First-principles data

[r²SCAN+rVV10] vacuum-separated HfO2 (110) slab containing 8 cation planes and constructed from the tetragonal structure (space group P42/nmc), indexed on a 3.6 × 3.6 × 5.2 Å cell, in-plane lattice relaxed, with areas as cut, bare (remark: not checked against measurements): separation of cation layers 1 and 2 (layer 1 at the face with the higher vacuum level) = 2.608 Å, separation of cation layers 2 and 3 (layer 1 at the face with the higher vacuum level) = 2.577 Å, separation of cation layers 3 and 4 (layer 1 at the face with the higher vacuum level) = 2.546 Å, separation of cation layers 4 and 5 (layer 1 at the face with the higher vacuum level) = 2.542 Å, separation of cation layers 5 and 6 (layer 1 at the face with the higher vacuum level) = 2.554 Å, separation of cation layers 6 and 7 (layer 1 at the face with the higher vacuum level) = 2.563 Å
[ωB97M-V/SMD//B3LYP-D4] aqueous SiH2(OH)-GeH3 + HF + H3O⁺ reaction (Si–Ge cleavage, SiGe cluster model), 3 further explicit waters, etchant at 1 mol/L, its parts already together, associative path (remark: this method missed its lab check): Gibbs free energy of the reactant complex relative to the separated reactants at 25 °C = 26.8 kJ/mol, free energy of TS1 (Si–F formation with H transfer) relative to the isolated reactants at 25 °C = 67.5 kJ/mol, free energy of the adduct intermediate relative to the isolated reactants at 25 °C = 65.2 kJ/mol, free energy of the second transition state (Si–Ge bond breaking and 2 hydrogen transfers) with respect to the isolated reactants at 25 °C = 83.8 kJ/mol, Gibbs energy ΔG of the post-reactive complex relative to the reactants at infinite separation (25 °C) = -91.0 kJ/mol
[HSE06 on r²SCAN geometries] non-crystalline In–Ga–Zn oxide with [In]:[Ga]:[Zn] = 2:3:1, Ga atom (bonded to 4 O; 3.76 Å from the defect) at an O vacancy (charge +2; the missing O was bonded to 1 In, 1 Ga and 1 Zn; nearest metals Zn at 1.7 Å, Ga at 1.9 Å, In at 2.3 Å, Ga at 3.5 Å and Ga at 3.8 Å) (remark: such values missed their lab check; a learned potential made the glass): ⁷¹Ga NMR quadrupolar coupling parameter C_Q = -14.8 MHz
[r²SCAN on HSE06 geometries] beta-Ga2O3, Al on the Ga site complexed with Li on the Ga site, charge +1, spin 3/2, on the Ga site with 4 O at a mean 1.84 Å and the Ga site with 6 O at a mean 2.00 Å, about C1 symmetry, nucleus: Ga with 4 O at 1.82 to 1.89 Å, 3.64 Å from the atom with the most spin (remark: the ground state is unsure): net unpaired spin inside the atomic Voronoi polyhedron = -0.007 electrons
[optB88-vdW//rev-vdW-DF2] AlCl3* → AlCl2* + Cl*, Al/Ni-terminated NiAl(110), 1.2 iPr-dad nm⁻² precoverage, 1.64 nm² cell, iPr-dad: 1,4-diisopropyl-1,4-diazabutadiene (remark: the same calculation in rev-vdW-DF2 missed its lab check on clean surfaces' barriers; the clean surface's cell may differ in width): coverage-induced shift of the transition-state energy from its clean-surface value, both relative to the gas phase = -0.55 eV
[LAK ΔSCF on r²SCAN geometries] amorphous In-Ga-Zn oxide (In:Ga:Zn = 1:4:1), O atom (neighbours Ga at 1.91 Å (which has 4 O), Zn at 1.98 Å (4 O), In at 2.12 Å (6 O), In at 2.24 Å (5 O)), defect-free, quenched sample 7 (remark: not checked against measurements; a learned potential made the glass): O 1s core-level binding energy shift relative to the O average in the defect-free film = 0.40 eV
[r²SCAN+rVV10//rev-vdW-DF2] loss of one H atom from adsorbed CH3NH2 to the Si/Ti-terminated Ti5Si3(0001) surface, leaving CH3NH* and H* (remark: the same calculation in rev-vdW-DF2 missed its lab check; run without spin, with rev-vdW-DF2's change with spin added; the program warned about an electronic state): activation energy from the adsorbed reactant = 0.73 eV, transition-state energy relative to the gas-phase reactant = -0.80 eV
[r²SCAN on HSE06 geometries] MgO (Fm-3m), B on the Mg site complexed with B on the Mg site, charge +1, spin 1/2, about C2 symmetry, nucleus: O with 1 B at 1.49 Å and 5 Mg at 2.10 to 2.41 Å, 1.49 Å from the atom with the most spin, mean of 2 alike (remark: this charge is never the stable one; in a test radical the isotropic part was over 25% off the all-electron value): ¹⁷O A_iso = -29.0 MHz, ¹⁷O anisotropic HFCC A_aniso (A∥ = A_iso + 2A_aniso) = -10.8 MHz
[rev-vdW-DF2//r²SCAN+rVV10] clean (2×2) adatom-reconstructed Si(111) surface, with rest atoms, after uptake of 3.9 I atoms/nm², reaction HI(g) → I(surface) + 1/2 H2(g), 1.53 nm² cell (remark: r2SCAN+rVV10 missed its lab check on metals; a rebuilt layer, which a real surface needn't reach): mean ΔE_rxn from zero up to this coverage = -1.85 eV
[RPBE] 5-atom zinc nucleus on the clean RuO2(110) surface, lowest form found, unreacted with the surface (remark: the same calculation in r2SCAN+rVV10 missed its lab check; the slab's magnetism may be an artefact): cluster binding energy per atom vs. separated adatoms on the surface (positive = bound) = 0.32 eV, E_(N−1) + E_1 − E_N (adsorbed clusters and isolated adatom) = 0.28 eV, per-atom energy with the bulk metal as zero = -0.09 eV, per-atom atomization energy of the supported cluster, to free atoms and the bare surface = 0.83 eV, energy to split into supported clusters of 3 and 2 atoms = -0.47 eV
[r²SCAN+rVV10] 2-atom Zn cluster on the Ta(110) surface, lowest form found, unreacted with the surface (remark: this method missed its lab check): cluster binding energy per atom vs. separated adatoms on the surface (positive = bound) = 0.04 eV, E_(N−1) + E_1 − E_N (adsorbed clusters and isolated adatom) = 0.07 eV, per-atom energy with the bulk metal as zero = -0.32 eV, per-atom atomization energy of the supported cluster, to free atoms and the bare surface = 2.01 eV
[r2SCAN meta-GGA] TiAl (P4/mmm), L10 structure, in uniaxial strain normal to (110), lateral lattice held (remark: past the first instability in r2SCAN): σ_true at 30% tensile strain = 21.0 GPa, σ_true at 33% tensile strain = 20.9 GPa, σ_true at 36% tensile strain = 20.7 GPa, σ_true at 39% tensile strain = 20.5 GPa
[ωB97M-V/SMD//B3LYP-D4] aqueous HF-assisted peracetic acid oxidation of the Si-Si bond of SiH2F-SiH3, a cluster model for silicon, 3 further explicit waters, etchant at 1 mol/L, its parts already together, multistep oxidation (remark: this method missed its lab check; in ωB97M-V/SMD it lies below a neighboring minimum, so is no barrier from that side): free energy of TS1 (Si–O formation with H transfer) relative to the isolated reactants at 25 °C = 30.3 kJ/mol
[LAK on r²SCAN geometries] non-crystalline In–Ga–Zn oxide with [In]:[Ga]:[Zn] = 10:1:1, O atom (bonded to 4 In at 2.11 to 2.35 Å), defect-free, quenched sample 6 (remark: such values missed their lab check; a learned potential made the glass): C_Q (e²qQ/h) of ¹⁷O = 3.12 MHz
[PBEsol (partly with r²SCAN force constants) + T-matrix and Boltzmann transport] wurtzite InN (P6_3mc), Y on the In site, neutral, averaged over directions (remark: the same calculation in r2SCAN missed its lab check; the host's gap nearly or wholly closes in this functional): lattice contribution to the thermal conductivity at 300 K with 1 × 10¹⁷ defects per cm³ = 112 W m⁻¹ K⁻¹, lattice thermal conductivity (LTC) with 1 × 10^18 defects/cm^3 at T = 300 K = 112 W m⁻¹ K⁻¹, lattice thermal conductivity at 300 K for a defect concentration of 1 × 10¹⁹ cm⁻³ = 107 W m⁻¹ K⁻¹, lattice thermal conductivity at 300 K for a defect concentration of 1 × 10²⁰ cm⁻³ = 83.7 W m⁻¹ K⁻¹, 300 K lattice thermal conductivity at a defect density of 1E21 cm-3 = 37.8 W m⁻¹ K⁻¹
[LAK on r²SCAN geometries] amorphous In-Zn oxide (In:Zn = 1:5), O atom (bonded to 1 In and 3 Zn; 3.21 Å from the defect) at an O vacancy holding two H (charge +2; as one H on metal and a hydroxyl; the missing O was bonded to 4 Zn; nearest metals Zn at 1.9 Å, Zn at 2.0 Å, Zn at 2.2 Å, Zn at 2.4 Å and Zn at 2.7 Å) (remark: such values missed their lab check; a learned potential made the glass): C_Q (e²qQ/h) of ¹⁷O = -1.70 MHz